DFT results

Within mBEEF, Nb substituting for Ge in ilmenite-type ZnGeO3 in R-3 (1 in 8) (remark: doubtful: it includes the strain energy of another functional's geometry) is found to have a substitution energy E_sub of -1.55 eV.